{"compound": "Ni2InBi", "space_group": "Pmn21", "method": "PET-OMat-S (machine-learned potential)", "frequency of the lowest Γ-point optical mode (negative values denote imaginary frequencies) [1/cm]": 67.31}
{"compound": "monoclinic Hg1 Te6 Zn5", "space_group": "No. 8", "method": "SevenNet-0 (machine-learned potential)", "frequency of the lowest Γ-point optical mode (negative values denote imaginary frequencies) [1/cm]": 34.81}
{"compound": "LaYGeI2", "space_group": "R3m", "method": "MACE-MPA-0+D3(BJ) (machine-learned potential)", "frequency of the lowest Γ-point optical mode (negative values denote imaginary frequencies) [1/cm]": 52.96}
{"compound": "rhombohedral C1 Hf1 N1 Ti1", "space_group": "No. 166", "method": "MACE-MPA-0 (machine-learned potential)", "frequency of the lowest Γ-point optical mode (negative values denote imaginary frequencies) [1/cm]": 90.42}
{"compound": "orthorhombic C1 Hf1 Zr1", "space_group": "No. 31", "method": "LDA", "frequency of the lowest Γ-point optical mode (negative values denote imaginary frequencies) [1/cm]": 43.64}
{"compound": "orthorhombic LiGaS2 (lithium gallium disulfide)", "space_group": "No. 31", "method": "PBEsol", "frequency of the lowest Γ-point optical mode (negative values denote imaginary frequencies) [1/cm]": 66.34}
{"compound": "rhombohedral Cd4 Hg1 S1 Se4", "space_group": "No. 160", "method": "PET-OMat-S (machine-learned potential)", "frequency of the lowest Γ-point optical mode (negative values denote imaginary frequencies) [1/cm]": 20.86}
{"compound": "Ni2GaSb", "space_group": "Pmn21", "method": "PET-OMat-S (machine-learned potential)", "frequency of the lowest Γ-point optical mode (negative values denote imaginary frequencies) [1/cm]": 80.83}
{"compound": "orthorhombic Co2 Fe3 Ni1", "space_group": "No. 65", "method": "MACE-MPA-0 (machine-learned potential)", "remark": "doubtful: it relaxed to a cell whose proportions differ from the given one's by over 8%", "frequency of the lowest Γ-point optical mode (negative values denote imaginary frequencies) [1/cm]": 90.97}
{"compound": "monoclinic Ni3 Sb4", "space_group": "No. 12", "method": "PET-OMat-S (machine-learned potential)", "frequency of the lowest Γ-point optical mode (negative values denote imaginary frequencies) [1/cm]": 81.06}
{"compound": "orthorhombic Ge1 Si1 W1", "space_group": "No. 65", "method": "PET-MAD-S 1.6 (machine-learned potential)", "frequency of the lowest Γ-point optical mode (negative values denote imaginary frequencies) [1/cm]": 142.8}
{"compound": "orthorhombic Mo2 Nb1 Ta1 W2", "space_group": "No. 38", "method": "SevenNet-0 (machine-learned potential)", "frequency of the lowest Γ-point optical mode (negative values denote imaginary frequencies) [1/cm]": 64.87}
{"compound": "orthorhombic Nb1 O4 W1", "space_group": "No. 65", "method": "PBE", "frequency of the lowest Γ-point optical mode (negative values denote imaginary frequencies) [1/cm]": 135.1}
{"compound": "Al3As2Sb", "space_group": "Imm2", "method": "MACE-MPA-0 (machine-learned potential)", "frequency of the lowest Γ-point optical mode (negative values denote imaginary frequencies) [1/cm]": 79.00}
{"compound": "MnCoS2", "space_group": "P-3m1", "method": "PBEsol", "frequency of the lowest Γ-point optical mode (negative values denote imaginary frequencies) [1/cm]": 127.4}
{"compound": "monoclinic Ge1 Ru2 Si1", "space_group": "No. 4", "method": "PET-MAD-S 1.6 (machine-learned potential)", "frequency of the lowest Γ-point optical mode (negative values denote imaginary frequencies) [1/cm]": 115.4}
{"compound": "InSbSeTe2", "space_group": "R3m", "method": "PET-MAD-S 1.6+D3(BJ) (machine-learned potential)", "frequency of the lowest Γ-point optical mode (negative values denote imaginary frequencies) [1/cm]": 36.70}
{"compound": "orthorhombic Ge2 Ir1 Ni1 Ti2", "space_group": "No. 31", "method": "PBE", "frequency of the lowest Γ-point optical mode (negative values denote imaginary frequencies) [1/cm]": 66.39}
{"compound": "monoclinic Al6 Ti1 W1", "space_group": "No. 12", "method": "MACE-MPA-0 (machine-learned potential)", "frequency of the lowest Γ-point optical mode (negative values denote imaginary frequencies) [1/cm]": 145.1}
{"compound": "Cu2NiSn", "space_group": "Cmcm", "method": "MACE-MPA-0 (machine-learned potential)", "frequency of the lowest Γ-point optical mode (negative values denote imaginary frequencies) [1/cm]": 71.63}
{"compound": "NaAlAsI", "space_group": "Fmmm", "method": "PBE", "frequency of the lowest Γ-point optical mode (negative values denote imaginary frequencies) [1/cm]": 38.02, "ε_∞ (isotropic average)": 7.523}
{"compound": "trigonal C1 N1 Ta1 Zr1", "space_group": "No. 156", "method": "MACE-MPA-0 (machine-learned potential)", "frequency of the lowest Γ-point optical mode (negative values denote imaginary frequencies) [1/cm]": 146.1}
{"compound": "orthorhombic Au1 Bi1 O3", "space_group": "No. 40", "method": "SevenNet-l3i5 (machine-learned potential)", "frequency of the lowest Γ-point optical mode (negative values denote imaginary frequencies) [1/cm]": 46.71}
{"compound": "orthorhombic Hf1 N2 Zr1", "space_group": "No. 59", "method": "PET-OMAD-S (machine-learned potential)", "frequency of the lowest Γ-point optical mode (negative values denote imaginary frequencies) [1/cm]": 133.2}
{"compound": "rhombohedral Bi1 S1 Sb1 Te2", "space_group": "No. 160", "method": "PBE+D3(BJ)", "frequency of the lowest Γ-point optical mode (negative values denote imaginary frequencies) [1/cm]": 42.98}
{"compound": "trigonal Au1 Cu1 Pd1 Sn2", "space_group": "No. 156", "method": "PBEsol", "frequency of the lowest Γ-point optical mode (negative values denote imaginary frequencies) [1/cm]": 22.11}
{"compound": "orthorhombic Se1 Te2 Zn3", "space_group": "No. 44", "method": "MACE-MPA-0 (machine-learned potential)", "frequency of the lowest Γ-point optical mode (negative values denote imaginary frequencies) [1/cm]": 55.01}
{"compound": "rhombohedral Mo1 Se1 Te1", "space_group": "No. 160", "method": "PBE+D3(BJ)", "frequency of the lowest Γ-point optical mode (negative values denote imaginary frequencies) [1/cm]": 138.4, "ε_∞ (isotropic average)": 16.88, "zero-frequency electronic refractive index (directional average)": 4.109}
{"compound": "trigonal Ag1 In1 Ni1", "space_group": "No. 156", "method": "MACE-MPA-0 (machine-learned potential)", "frequency of the lowest Γ-point optical mode (negative values denote imaginary frequencies) [1/cm]": 71.54}
{"compound": "tetragonal Mg1 O4 Sn3", "space_group": "No. 107", "method": "rev-vdW-DF2", "frequency of the lowest Γ-point optical mode (negative values denote imaginary frequencies) [1/cm]": 88.86}
{"compound": "tetragonal Pb3 S1 Te2", "space_group": "No. 139", "method": "PBEsol", "frequency of the lowest Γ-point optical mode (negative values denote imaginary frequencies) [1/cm]": -75.34}
{"compound": "monoclinic Hf2 S5 Se1 Zr1", "space_group": "No. 8", "method": "PET-OMat-S+D3(BJ) (machine-learned potential)", "frequency of the lowest Γ-point optical mode (negative values denote imaginary frequencies) [1/cm]": 59.20}